DFT results

## Si$_{40}$C$_{44}$H$_{60}$ model of a-SiC:H at 42 at% H, reaction Si-Si + H2S → Si-SH + H-Si of one molecule with one Si-Si bond, at one 2.21 Å bond picked for a low transition state, with the attacked Si bonded to 1 H, 2 C and 1 Si, and the leaving Si to 3 C and 1 Si at angles of 88°, 100° and 115° to the bond
rev-vdW-DF2 on r2SCAN+rVV10 geometries results
remark: not checked against measurements; the glass is a bond-switching model
relative energy ΔE of the reactant complex (free gas + empty glass = 0): 0.12 eV

## amorphous GeS2, reaction Ge-S + HBr → Ge-Br + H-S of one molecule with one Ge-S bond, at one 2.22 Å bond picked as typical, with the attacked Ge bonded to 4 S, and the leaving S to 2 Ge at an angle of 106° to the bond
PBE0-D3(BJ) on r2SCAN+rVV10 geometries results
remark: not checked against measurements; a learned potential made the glass
relative energy ΔE of the reactant complex (free gas + empty glass = 0): -0.42 eV

## porous organosilicate glass (SiCOH) with two methyl groups to three Si (modelled as Si27C18O45H54), reaction Si-CH3 + HBr → Si-Br + CH4 of one molecule with one Si-CH3 bond, at one 1.84 Å bond picked for a low transition state, with the attacked Si bonded to 3 O and 1 C, and the leaving C to 3 H and 1 Si at angles of 111°, 111° and 112° to the bond
r2SCAN+rVV10 results
remark: not checked against measurements; the glass is a bond-switching model
relative energy ΔE of the reactant complex (free gas + empty glass = 0): -0.42 eV

## densified amorphous SiO2, reaction Si-O + H2 → Si-H + H-O of one molecule with one Si-O bond, at one 1.63 Å bond picked as typical, with the attacked Si bonded to 4 O, and the leaving O to 2 Si at an angle of 131° to the bond
r2SCAN on r2SCAN+rVV10 geometries results
remark: not checked against measurements; the glass is a bond-switching model
relative energy ΔE of the reactant complex (free gas + empty glass = 0): 0.07 eV